Computed values

Ru/Cu(2 ML)/Rh(111) (single adatom, pseudomorphic film) by RPBE (remark: the same calculation in r2SCAN+rVV10 missed its lab check on metal adatoms; the program warned about an electronic state; the added element's arrangement is assumed) -> adsorption energy referenced to the isolated gas-phase atom (negative if bound) -2.843 eV
a single Mo adatom on W(110) with Pt in a quarter of its top layer by RPBE (remark: the same calculation in r2SCAN+rVV10 missed its lab check on metal adatoms; the added element's arrangement is assumed) -> adsorption energy referenced to the isolated gas-phase atom (negative if bound) -5.042 eV